- α-quartz SiO2 in P3221, Nb on Si's site, charge -1, spin 1, about C2 symmetry, nucleus: Nb with 4 O at 1.97 to 2.02 Å, part of the defect and with the most spin: DD-PBE0 on HSE06 geometries (remark: transition-metal guests' couplings missed their lab check; much of the isotropic part may be the PAW potential's error; the PAW potential put a test molecule's isotropic part far off; the orbital term is left out, and may be large) ⁹³Nb isotropic hyperfine coupling constant -77.6 MHz
- diamond cubic Si in Fd-3m, niobium interstitial (Nb_i), charge +2, spin 3/2, about Td symmetry, nucleus: Nb with 10 Si at 2.49 to 2.79 Å, part of the defect and with the most spin: HSE06 hybrid DFT (remark: transition-metal guests' couplings missed their lab check; sensitive to the k-mesh; much of the isotropic part may be the PAW potential's error; the PAW potential put a test molecule's isotropic part far off; the orbital term is left out, and may be large) ⁹³Nb isotropic hyperfine coupling constant -74.4 MHz